formula  symmetry  case  theory  remark  result
amorphous HfO2 with 6.7 OH per nm²  -  Hf atom (in C7H12HfNO; bonded to N, O and 5 C, and to 2 O of the surface) of the adsorbed product of the step O-Hf(C5H5)(NMe2)2* + H2O → O-Hf(C5H5)(NMe2)(OH)* + HNMe2 (earlier: HfCp(NMe2)3 binds at O-H and loses NMe2 as HNMe2), coverage 0.84 per nm²  HSE06 ΔSCF on r2SCAN+rVV10 geometries  its lab check passed, but had no case like this; one small patch, and a learned potential made the glass; the product may have lower forms; less sure for a transition metal in a compound  core-level Hf 4f7/2 binding-energy shift (relative to the substrate's own line) -0.13 eV
CCHCHCCCHCHC adsorbed on Ir(100)  -  -  r2SCAN+rVV10//rev-vdW-DF2  the same calculation in rev-vdW-DF2 missed its lab check  formation energy (against CH4(g) and H2(g)) 7.80 eV
magnesium monoxide  Fm-3m, #225  H_i–Ga_Mg center, charge 0, atom: O with 1 Ga at 1.93 Å and 5 Mg at 2.14 to 2.20 Å, 1.9 Å from the defect  r2SCAN  -  Bader charge of O (ground state) -1.57 e; change in the Bader charge of O (from the perfect crystal) 0.10 e
gas-phase reaction Rh(Me-amd)3 + NH3 → Rh(NH2)(Me-amd)2 + HMe-amd  -  Me-amd: N,N'-dimethylacetamidinato  transition-state theory on PBE0-D3(BJ)  not checked against measurements; the saddle lies below the separated products; the reactants first form a complex; the barrier from the reactants' complex may be much higher  log10 of the rate per molecule in s⁻¹ under 100 Pa of the co-reactant (300 °C) -1.8; log10 of the rate per molecule in s⁻¹ under 100 Pa of the co-reactant (400 °C) -0.1